r2SCAN molecular dynamics predicts that the recoil ejection of SiF from the surface of α-cristobalite SiO₂(101) with 4.9 nm⁻² of single (non-geminal) silanols and 0.6 nm⁻² of added HF (SiF launched as a whole with 27.94 eV along the outward normal, its Si having 3 bonds to surface O and lying 3.13 Å below the outermost atom, 1.63 nm² surface cell, T = 0 K, single trajectory) has a force pulling the SiF back (at 5.08 fs) of 10.21 eV/Å, a force pulling the SiF back (at 10.34 fs) of 12.56 eV/Å, a force pulling the SiF back (at 16.95 fs) of 7.87 eV/Å, a force pulling the SiF back (at 24.15 fs) of 5.60 eV/Å, a force pulling the SiF back (at 32.2 fs) of 3.51 eV/Å and a force pulling the SiF back (at 41.64 fs) of 3.09 eV/Å.